Computed values

According to r2SCAN+rVV10, the tetragonal Ca2HgZn2Se5(0 0 1) surface [I-4m2] has a surface energy of 0.3 J/m2. At the DFT-r2SCAN level, the tetragonal Hf2Be2Ga(1 1 0) surface [P4/mbm] shows a surface energy of 2.3 J/m2. At the DFT-r2SCAN level, the orthorhombic Ba4Cu2Sc2O9(0 0 1) surface [Pmmm] shows a surface energy of 0.8 J/m2. At the r2SCAN+rVV10 level, the orthorhombic La2Cu2Al(0 1 3) surface [Immm] shows a surface energy of 1.1 J/m2. According to DFT-r2SCAN, the tetragonal Ca8Ti7SiO24(1 1 0) surface [I4/m] has a surface energy of 1.2 J/m2. According to DFT-r2SCAN, the orthorhombic Sc2Ta3Ge4(1 1 1) surface [Pnma] has a surface energy of 1.9 J/m2. At the r2SCAN+rVV10 level, the (010) surface of Cs2AsTe3 [P21/c] shows a surface energy of 0.3 J/m2. At the DFT-r2SCAN level, the cubic LiPd6Pt(1 1 1) surface [Fm-3m] shows a surface energy of 1.5 J/m2. At the r2SCAN+rVV10 level, the triclinic PtTe7Se32(1 0 0) surface [P1] (remark: may be polar) shows a surface energy of 0.2 J/m2. According to DFT-r2SCAN, the (110) surface of MgHf3 [Pm-3m] has a surface energy of 1.9 J/m2. According to r2SCAN+rVV10, the tetragonal HfNbN2(0 0 1) surface [P4/mmm] has a surface energy of 1.8 J/m2. According to DFT-r2SCAN, the (210) surface of CaLa8Ir4 [I4/m] (remark: perhaps lowered by a distortion) has a surface energy of 0.7 J/m2. At the DFT-r2SCAN level, the orthorhombic Ho2Al3(3 1 1) surface [Fdd2] shows a surface energy of 1.4 J/m2. At the DFT-r2SCAN level, the orthorhombic CeRhGa(0 0 1) surface [Pnma] shows a surface energy of 1.4 J/m2. According to r2SCAN+rVV10, the tetragonal Tl2HgSnTe4(3 1 0) surface [I-42m] has a surface energy of 0.4 J/m2. At the DFT-r2SCAN level, the tetragonal Ba24CrSn7O40(1 0 3) surface [I-4] (remark: perhaps lowered by a distortion) shows a surface energy of 0.8 J/m2. According to DFT-r2SCAN, the orthorhombic Rh2ZnB(0 1 0) surface [Cmcm] has a surface energy of 1.7 J/m2. At the DFT-r2SCAN level, the cubic MgB12(3 3 1) surface [Fm-3m] shows a surface energy of 2.5 J/m2. At the DFT-r2SCAN level, the orthorhombic LiIrO3(0 0 1) surface [Pmma] shows a surface energy of 0.8 J/m2. At the DFT-r2SCAN level, the trigonal LuYO3(11-20) surface [P3m1] shows a surface energy of 1.7 J/m2. According to DFT-r2SCAN, the hexagonal ScPtSn(10-10) surface [P-62c] has a surface energy of 1.4 J/m2. According to DFT-r2SCAN, the hexagonal Gd2Zn6Ge3(20-21) surface [P-62m] has a surface energy of 1.1 J/m2. At the DFT-r2SCAN level, the orthorhombic CaPt4Si2(1 0 2) surface [Pnma] (remark: perhaps lowered by a distortion) shows a surface energy of 1.1 J/m2. At the r2SCAN+rVV10 level, the monoclinic Ag2PbHgTe3S(1 1 0) surface [Cm] shows a surface energy of 0.3 J/m2. At the DFT-r2SCAN level, the cubic NbO(3 1 0) surface [Pm-3m] shows a surface energy of 2.0 J/m2. According to DFT-r2SCAN, the tetragonal LaPdAg2(1 1 2) surface [I4/mmm] has a surface energy of 0.8 J/m2. At the r2SCAN+rVV10 level, the (100) surface of L10 CoPt [P4/mmm] shows a surface energy of 2.6 J/m2. At the r2SCAN+rVV10 level, the trigonal CeAgZnAs2(0001) surface [P3m1] (remark: may be polar) shows a surface energy of 0.8 J/m2. According to DFT-PBEsol, the triclinic ScTi9N9(1 0 3) surface [P-1] has a surface energy of 1.6 J/m2. At the r2SCAN+rVV10 level, the tetragonal Ag2CuAsSe4(1 0 2) surface [I-42m] shows a surface energy of 0.3 J/m2. According to DFT-r2SCAN, the cubic Ba2MgUO6(2 1 0) surface [Fm-3m] has a surface energy of 1.1 J/m2. According to r2SCAN+rVV10, the (111) surface of Ba2ZnSe3 [Pnma] has a surface energy of 0.6 J/m2.